First-principles data

* the reaction HCHO* → CH2* + O* on Si-terminated C49-TiSi2(021) (axes a < c < b): harmonic transition-state theory on rev-vdW-DF2 (remark: this method missed its lab check on barriers; the surface itself rearranges) log10(kf/s⁻¹) at 200 °C 7.8, log10(kf/s⁻¹) at 300 °C 8.8, log10(kf/s⁻¹) at 400 °C 9.5
* alpha-quartz O2Si, (Ge(Si)–H(i)) defect complex, charge -1, atom: Ge with 3 O at 1.86 to 1.89 Å, part of the defect: r²SCAN Ge Bader charge q (ground state) 1.35 e
* PbSe2Ta [No. 187], cell and coordinates from the r²SCAN meta-GGA: PBEsol + Boltzmann transport with a constant relaxation time (remark: the same calculation in r2SCAN missed its lab check on Hall coefficients for a constant mean free path; the lattice has imaginary phonons at 295 K in one or more functionals; a component's sign depends on the scattering that is assumed; so anisotropic that a polycrystal's value can lie far from the mean) ordinary Hall coefficient R0 at 295 K in a weak field parallel to a (negative for electron-like carriers) 1.63 ×10⁻¹⁰ m³/C, low-field ordinary Hall coeff. (295 K, B ∥ c, n-type negative) -0.743 ×10⁻¹⁰ m³/C, orientation-averaged normal Hall coefficient at 295 K (low field, negative for n-type conduction) 0.840 ×10⁻¹⁰ m³/C
* XeF2 on 2×1-reconstructed Si0.5Ge0.5(100) with both atoms of each dimer capped by one H, molecular adsorption, coverage 0.82 nm⁻²: HSE06-D3//r2SCAN+rVV10 (remark: not checked against measurements; one random arrangement of the alloy; at best metastable, as a reacted form is lower in r2SCAN+rVV10) adsorption energy (negative if bound) -0.34 eV
* cubic AlSb, point defect Ti(Al): DD-RSH-CAM r_min(Ti–Sb), charge state q = 0 2.73 Å, Ti off-site displacement, q = 0 0.13 Å, r_min(Ti–Sb), charge state q = -1 2.76 Å, Ti off-site displacement, q = -1 0.04 Å
* OH,H-co-terminated Si(100)-(2×1), one OH and one H per dimer, with same-side placement of every OH in the row, etch step (*Si)2(*SiH)Si(OH) + HF(g) + H2O(g) → (*Si)(*SiH)SiF(OH) + *SiH + H2O(g) (HF breaking the Si-Si back bond, with H2O as the proton's relay), 1.18 nm^2 surface supercell: HSE06-D3(BJ)//r2SCAN+rVV10 with a CCSD(T) cluster correction (remark: not checked against measurements) co-adsorption energy of both molecules before reaction (negative if bound) -1.27 eV, overall reaction energy, separated reactants to separated products -0.87 eV, reaction energy to the adsorbed products, referenced to the separated reactants, excluding desorption -1.39 eV, energy of the desorbed gaseous product relative to its adsorbed state 0.52 eV
* non-defect Ga-O bond near the interface of a-InGaZn4O7 covered by a-Al2O3, 0.3 Å into the amorphous InGaZn4O7 from interface 1, total charge 0, reaction: Ga-O + H2 → Ga-H + H-O: r2SCAN + transition-state theory with a kT/h prefactor (remark: one path at one site in one model; an end point may not be fully relaxed; not checked against measurements) order of magnitude, log10(k/s⁻¹), of the forward rate with zero-point vibrational energy correction at 125 °C 0.9, order of magnitude, log10(k/s⁻¹), of the forward rate with zero-point vibrational energy correction at 400 °C 6.0
* monoclinic ZrO2 [P21/c], Na migration by the interstitial mechanism, path: the lowest for long-range travel within one plane, charge +1: HSE06 (remark: not checked against measurements) migration barrier 2.49 eV
* W_3 cluster on the clean TiN(100) surface, most stable flat-lying geometry: r2SCAN+rVV10 r_min(W-W) within the cluster 2.36 Å, shortest distance to a surface N atom 1.97 Å, overall charge state of the cluster from Bader charge analysis 0.12 e, ms of the cluster (Hirshfeld, net) 1.6 Bohr magnetons, adhesion energy of the cluster to the support, without cluster relaxation energy (positive = attractive) 8.40 eV
* LaOs2Si2 [No. 139], cell and coordinates from the r²SCAN meta-GGA: HSE06 average Fermi velocity 6.97 ×10⁵ m/s
* shorted FeCAP made of (001)-oriented Pca21 HfO2 and (0001)-oriented, tungsten-terminated WN electrodes, tFE = 8 cation layers, WN (NiAs type) strained to the FE, abrupt interfaces, single domain, P referenced to Fm-3m fluorite: RPBE on r2SCAN+rVV10 geometries (remark: the same calculation in HSE06 missed its lab check; the electrode is strained by up to 6.7%) electron barrier Φe at the interface with negative bound polarization charge 1.51 eV, n-type SBH (polarization into the interface) 1.91 eV, hole Schottky barrier height with polarization pointing away from the interface 3.06 eV, hole injection barrier at the electrode to which the polarization points 2.66 eV
* P42/nmc tetragonal HfO2, Y on 6.25% of cation sites, compensating O vacancies on 1.56% of O sites, +1% biaxial strain relative to the polar phase's (111) plane, lowest-energy orientation for this phase, one Hf30Y2O63 SQS cell: r2SCAN+rVV10 (remark: not checked against measurements; the tetragonal cell is distorted, and is tetragonal only on average) min(apc, bpc, cpc) 5.082 Å, intermediate edge length of the pseudocubic cell 5.091 Å, longest cell edge in the pseudocubic setting 5.180 Å